At the PBEsol on HSE06 geometries level, a Mg–Mn defect pair (Mg_Ga–Mn_Ga) in gallium nitride (GaN) (charge -1, spin 2, about Cs symmetry, nucleus: Ga with 4 N at 1.95 to 1.96 Å, 3.17 Å from the atom with the most spin, mean of 2 alike) shows a quadrupole coupling eQVzz/h of ⁶⁹Ga of 2.71 MHz and a net spin on the atom (in its Voronoi cell) of 0.006 electrons.